Calculated properties

Task: estimate the DFT-HSE06 result for SrCaMgTe3 (C2/c, No. 15).
Answer: ⟨dNN⟩ (Te site, 6-fold coordination) 3.180 Å

Q: What does DFT-r2SCAN give for Ca4YScTe6 (C2/m, No. 12)?
A: The ⟨dNN⟩ (Te site, 6-fold coordination) is 3.120 Å.

Task: estimate the DFT-r2SCAN result for Na2MgZrTe4 (P2/m, No. 10).
Answer: ⟨dNN⟩ (Te site, 6-fold coordination) 3.085 Å

Task: estimate the DFT-r2SCAN result for MgTeSe4 (P2/c, No. 13).
Answer: ⟨dNN⟩ (Te site, 6-fold coordination) 2.964 Å